{"formula": "AgAuS", "sg": "Cmcm", "case": "+1.5% biaxial strain in the (001) plane", "xc": "PBEsol", "cell parameter a [Å]": 4.528, "unit cell dimension b [Å]": 7.282, "unit-cell edge length c [Å]": 7.294, "ρ [g/cm3]": 9.304, "average nearest-neighbor distance ⟨dNN⟩ [Å]": 2.396, "minimum first-shell distance around Ag [Å]": 2.410, "measured": "unstrained AgAuS (petrovskaite): density = 9.44 g/cm³ (X-ray density)"}
{"formula": "PdAs2 (palladium diarsenide)", "sg": "C2/c", "xc": "PBEsol", "mean distance d_avg of the 4 nearest atoms from the As site [Å]": 2.447}